DFT results

[HISS + transition-state theory with a kT/h prefactor] defect-free O site near the all-amorphous interface of HfO2 on In2O3, 3.7 Å into the amorphous In2O3 from interface 1, total charge +1, reaction: O-H → H on another O, sought towards the channel's middle (remark: one path at one site in one model; not checked against measurements): log10 of the zero-point-corrected reverse rate per second (at 125 °C) = 6.5, log10 of the zero-point-corrected reverse rate per second (at 400 °C) = 9.4